Calculated properties

r2SCAN+U gives heterosite FePO₄ a magnetic moment of 0.00 μB per atom. r2SCAN+rVV10 gives CdZnTeSe (R3m) a calculated band gap of 1.18 eV.